Simulation summary

[RPBE//rev-vdW-DF2] HCN/θ-CuAl₂(001) (Al termination, N precoverage 8.2 nm⁻²), 1.46 nm² cell (remark: the same calculation in rev-vdW-DF2 missed its lab check on clean surfaces; the surface itself rearranges; the layer rearranges into a higher form than its reference, and a lower one may exist; the layer has a lower arrangement that the search missed; the search may have missed a lower arrangement of the layer; may include a further rebuilding of the surface): E_ads (negative if bound) = -1.44 eV, weakening of adsorption relative to the clean surface (positive if weaker) = -0.34 eV